Calculated properties

SrCa₃MgIn₃ in R3m by mBEEF (remark: doubtful: it includes the strain energy of another functional's geometry) → alloy formation enthalpy from the R3̄m parent compounds Sr₄MgIn₃ and Ca₄MgIn₃ 5.579 meV atom⁻¹